First-principles data

- Si<sub>3</sub>C<sub>2</sub>Ge (I-4m2): PET-MAD-S 1.6 (machine-learned potential) elastic constant C44 117.1 GPa